First-principles data

According to HSE12s, Cu2GeS2Te in Imm2 (+2% uniaxial strain along [010]) has a theoretical smallest direct gap of 1.367 eV.
At the DFT (PBEsol) level, Sc2CoAg in P4/mmm, tetragonal shows a volume of 17.0 Å³ per atom.